First-principles data

Compound, Case, Functional, Remark, +1/0 transition energy above the valence-band top of single-layer MoS2 [eV]
S vacancy near the interface of amorphous HfO2 on monolayer MoS2, "1.5 Å into monolayer MoS2 from interface 1, site bonded to 3 Mo", TASK, one site in one model; the same calculation in HSE06 missed its lab check, 0.19